Calculated properties

BaSrCrTaO6 (space group F-43m) was studied in HSE06 (remark: not the ground state; without LO-TO splitting), where its highest Γ-point phonon frequency equals 848 cm⁻¹. ordered KGa$_{0.5}$In$_{0.5}$O$_{2}$ (space group P2/m) was studied in HISS+SOC (remark: without LO-TO splitting), where its highest Γ-point phonon frequency equals 581 cm⁻¹. Within SevenNet-l3i5 (machine-learned potential), Hf$_{2}$GeN (space group P6$_{3}$/mmc) ((0001) in-plane biaxial strain of -2.4%) (remark: without LO-TO splitting) is found to have a highest Γ-point phonon frequency of 431 cm⁻¹. Within PET-OMat-S (machine-learned potential), Ta$_{2}$NbMo$_{3}$ (space group P4/mmm) (remark: without LO-TO splitting) is found to have a highest Γ-point phonon frequency of 243 cm⁻¹. cristobalite-type aluminium orthophosphate (space group I$\bar{4}$) (uniaxial [100] strain of +2.25%) was studied in r²SCAN (remark: without LO-TO splitting), where its highest Γ-point phonon frequency equals 1134 cm⁻¹. Heusler MnCo$_{2}$Ge (under 7.5 GPa) was studied in HSE06 (remark: without LO-TO splitting), where its highest Γ-point phonon frequency equals 299 cm⁻¹. Within PBEsol, ordered Sn$_{0.1}$Si$_{0.3}$Ge$_{0.6}$ (space group Cm) (+3.38% shear, axes [010] and [100]) (remark: without LO-TO splitting) is found to have a highest Γ-point phonon frequency of 392 cm⁻¹. Within MACE-MPA-0+D3(BJ) (machine-learned potential), Ca$_{4}$ZnO$_{5}$ (space group I4) (+3.6% shear, axes [001] and [110]) (remark: without LO-TO splitting) is found to have a highest Γ-point phonon frequency of 441 cm⁻¹.